Simulation summary

Task: estimate the WC result for tetragonal MgHfPd₂ [P4/mmm].
Answer: density of electronic states g(E) within roughly 0.2 eV on either side of the Fermi level 0.566 states/eV per atom and average Fermi velocity 5.858 10⁵ m/s

Task: estimate the r2SCAN+SOC result for tetragonal Co₂PtPd [P4/mmm].
Answer: computed band gap 0.00 eV

Q: What does r2SCAN give for tetragonal Pd₅SnP [P4/mmm]?
A: The ρ_calc is 10.37 g/cm³, the average nearest-neighbor distance is 2.531 Å, the cell parameter a is 3.956 Å, the unit-cell parameter c is 6.978 Å and the average distance from the Sn site to its 12 nearest neighbors is 2.849 Å.

Task: estimate the PBEsol+SOC result for delafossite CuScO2 [R-3m].
Answer: density of electronic states g(E) within roughly 0.2 eV on either side of the Fermi level 0.810 states/eV per atom, maximum site-projected spin moment 0.641 μB and maximum magnitude of the site-projected orbital moment 0.077 μB

Q: What does PET-OMat-S (machine-learned potential) give for trigonal TaNbSiC₃ [P3m1] (on the lattice of TaCrSiC3)?
A: The softest optical mode frequency at q = 0 (negative if unstable) is 46.19 1/cm.

Task: estimate the HSE06 result for cubic Ni₄AlGe₃ [Im-3m] (remark: without LO-TO splitting).
Answer: maximum zone-center phonon frequency (no LO-TO splitting) 288 1/cm

Task: estimate the r2SCAN result for trigonal Co₂Pt [P-3m1].
Answer: mean atomic volume 12.6 A^3/atom

Q: What does rVV10 give for monoclinic Hf₂GeS₄Se₂ [Cm] (-1.5% uniaxial strain along [010]) (remark: without LO-TO splitting)?
A: The maximum zone-center phonon frequency (no LO-TO splitting) is 343 1/cm.

Task: estimate the SevenNet-l3i5+D3(BJ) (machine-learned potential) result for trigonal ordered Mg₀.₅Cd₀.₂₅Hg₀.₂₅Te [P3m1] (+2% biaxial strain in the (0001) plane, other dimensions held) (remark: without LO-TO splitting).
Answer: maximum zone-center phonon frequency (no LO-TO splitting) 227 1/cm

Measurements on unstrained PbO2 (β, P42/mnm) find an optical gap of 1.7 eV.
Task: estimate the WC result for tetragonal lead dioxide (PbO₂) [I4₁/amd] (+1.5% biaxial strain in the (100) plane).
Answer: computed band gap 0.00 eV

Q: What does WC give for orthorhombic Hf₆W₃PdAu₂ [Cmmm] (remark: doubtful: it includes the strain energy of another functional's geometry)?
A: The E_f is -0.32 eV/atom.

As measured, WS2 (R3m) has a = 3.162, c = 18.35 Å (3R) and a density of 7.73 g/cm³ (3R).
Task: estimate the HSE06+D3 result for 3R-tungsten disulfide [R3m].
Answer: cell parameter a 3.144 Å, unit-cell parameter c 18.93 Å, ρ_calc 7.623 g/cm³, average nearest-neighbor distance 2.391 Å, minimum first-shell distance around W 2.391 Å and longest W bond length in the first coordination shell 2.391 Å

Task: estimate the AM05 result for Mg2LaYSc2Pt4 [C222] (remark: doubtful: it includes the strain energy of another functional's geometry).
Answer: enthalpy of mixing ΔH_mix from the I-4m2 end members MgLaScPt₂ and MgYScPt₂ -0.330 meV per atom

Task: estimate the PET-OMat-S (machine-learned potential) result for NaAu2PSe4 [I222] (at 1.5 GPa).
Answer: mean atomic volume 25.4 A^3/atom

Q: What does HSE06 give for tetragonal AgCuAsO₄ [I-4] (+3% shear strain between [100] and [001])?
A: The computed band gap is 2.76 eV.

Q: What does GFN1-xTB (tight binding) give for trigonal Zr₃S₅Te [P3m1] (at 6 GPa) (remark: doubtful: it relaxed to a cell whose proportions differ from the given one's by over 8%)?
A: The softest optical mode frequency at q = 0 (negative if unstable) is 38.44 1/cm.

Q: What does PBEsol give for In2CoNiSb2 [R3m] (-1% biaxial strain in the (10-10) plane)?
A: The density of electronic states g(E) within roughly 0.2 eV on either side of the Fermi level is 0.349 states/eV per atom, the energy difference ΔE with respect to the unstrained lattice is 1.899 meV per atom and the mean in-plane normal stress in the tension-positive convention is -1.612 GPa.

Task: estimate the WC result for antiperovskite La₃InO [Pm-3m] (at 1 GPa).
Answer: density of electronic states g(E) within roughly 0.2 eV on either side of the Fermi level 0.633 states/eV per atom

Task: estimate the LDA result for tetragonal MgTi₂Sn [P4/mmm].
Answer: softest optical mode frequency at q = 0 (negative if unstable) 173.6 1/cm

Task: estimate the EAM (force field) result for rhombohedral Ti₂CuAl₃ [R-3m] (+2.25% biaxial strain in the (11-20) plane) (remark: doubtful: it relaxed to a cell whose proportions differ from the given one's by over 8%).
Answer: energy difference ΔE with respect to the unstrained lattice 4.320 meV per atom and mean in-plane normal stress in the tension-positive convention 1.919 GPa

Q: What does MACE-MPA-0 (machine-learned potential) give for orthorhombic ordered PdGe₀.₅Si₀.₅ [Pmc2₁] (remark: without LO-TO splitting)?
A: The maximum zone-center phonon frequency (no LO-TO splitting) is 298 1/cm.

Q: What does B3LYP give for rhombohedral In₆WO₁₂ [R-3] (-1.5% biaxial strain in the (0001) plane)?
A: The computed lowest direct bandgap is 4.117 eV.

Task: estimate the HSE06 result for monoclinic BaSiP₂O₈ [C2/m].
Answer: computed band gap 7.40 eV

Q: What does HSE06 give for orthorhombic ReRh₂ [Immm]?
A: The bulk modulus K is 349 GPa.